Simulation summary

crystal	symmetry	system	method	remark	result
GeSi<sub>5</sub>	P2/c, #13	(001)-oriented surface, 4.1 Å slab, dangling bonds saturated with H	r²SCAN	-	ionization energy 5.88 eV
Sb4SeTe5	-	neutral Sb-on-Te antisite (site 1 of 3) in a sheet, 20-atom cell	r2SCAN+rVV10	doubtful	work function φ 5.06 eV
Ta7Mo	P-1	V substituting for Ta (next to 4 Mo and 4 Ta), 1 in 28	PET-OMat-S (machine-learned potential)	-	substitutional energy 0.36 eV
stannite-type Cu<sub>2</sub>CdGeTe<sub>4</sub>	-	substitutional Cr on the Cu site, 1 out of 8	GGA-PBEsol	doubtful: the moment doesn't fit the electron count, so bands are partly filled on this k-mesh	total magnetic moment per cell 4.63 μB; largest single-site spin moment (m<sub>max</sub>) 3.703 μB